First-principles data

Compound; Space group; System; Method; Remark; Result
Sc4C3; I-43d; Mo substituting for Sc, 1 in 16; PBEsol; -; "R(589 nm) 46.81 %; RI at 589 nm 3.907; Im(ñ) at 589 nm 2.302; RI at 193 nm 2.015; Im(ñ) at 193 nm 2.037"
Rb₂CdZnF₆; Fm3̄m; In-for-Cd substitution, 1 of 4 replaced; PBEsol; -; "R(589 nm) 1.997 %; RI at 589 nm 1.328; Im(ñ) at 589 nm 0.029; RI at 193 nm 1.534; Im(ñ) at 193 nm 0.194"
TaMoCN; P3̄m1; neutral O interstitial defect, 32 atoms per supercell; MVS; -; "R(589 nm) 55.40 %; RI at 589 nm 3.393; Im(ñ) at 589 nm 3.336; RI at 193 nm 2.195; Im(ñ) at 193 nm 1.907"
MoTlO₄; Cmmm; -; PBEsol; -; "R(589 nm) 21.22 %; RI at 589 nm 2.658; Im(ñ) at 589 nm 0.339; RI at 193 nm 1.832; Im(ñ) at 193 nm 0.885"
NaHS; Pmc21; -; G0W0+BSE; -; "R(589 nm) 6.855 %; RI at 589 nm 1.709"
SrRu₂O₆; P3̄1m; -; PBEsol; doubtful: two programs disagree under PBEsol; "R(589 nm) 8.012 %; RI at 589 nm 1.767"
PbSi₂C₃; P3m1; P-for-Si substitution (site 1 of 4), 1 of 12 replaced; r²SCAN; -; "R(589 nm) 26.45 %; RI at 589 nm 3.092; Im(ñ) at 589 nm 0.267; RI at 193 nm 3.275; Im(ñ) at 193 nm 2.346"
Au₃Ag; Pmm2; neutral Au on the Ag site, 32 atoms per supercell; PBEsol; -; "R(589 nm) 68.18 %; RI at 589 nm 1.176; Im(ñ) at 589 nm 3.170; RI at 193 nm 1.459; Im(ñ) at 193 nm 1.323"
Co₃NiMn₄; Im3̄m; -; PBEsol; -; "R(589 nm) 62.09 %; RI at 589 nm 4.008; Im(ñ) at 589 nm 4.148; RI at 193 nm 0.909; Im(ñ) at 193 nm 1.787"
cubic Laves phase NbCo₂; -; Ti-for-Co substitution, 1 of 16 replaced; PBEsol; -; "R(589 nm) 56.04 %; RI at 589 nm 3.092; Im(ñ) at 589 nm 3.375; RI at 193 nm 0.970; Im(ñ) at 193 nm 2.396"
Ni3Ag5Au4In4; P-43m; -; r²SCAN; -; "R(589 nm) 58.66 %; RI at 589 nm 2.323; Im(ñ) at 589 nm 3.381"
TiCoAl₅; P4/mmm; -; PBEsol; -; "R(589 nm) 47.23 %; RI at 589 nm 3.302; Im(ñ) at 589 nm 2.553; RI at 193 nm 0.943; Im(ñ) at 193 nm 2.772"
Ba₂LiAg₃In₄; P4̄m2; -; TM; -; "R(589 nm) 66.40 %; RI at 589 nm 1.400; Im(ñ) at 589 nm 3.303; RI at 193 nm 0.666; Im(ñ) at 193 nm 1.470"
ordered Cd₀.₂Mg₀.₈O; I4̄; -; HSE06+BSE; -; "R(589 nm) 9.720 %; RI at 589 nm 1.906"
BaMoO₄; C2/c; Ge-for-Mo substitution, 1 of 4 replaced; PBEsol; -; "R(589 nm) 10.82 %; RI at 589 nm 1.980; Im(ñ) at 589 nm 0.028; RI at 193 nm 2.276; Im(ñ) at 193 nm 0.695"
Mg₂Sc₄Sn₃Si; Amm2; -; SCAN+rVV10; -; "R(589 nm) 52.43 %; RI at 589 nm 3.015; Im(ñ) at 589 nm 3.038; RI at 193 nm 1.040; Im(ñ) at 193 nm 2.482"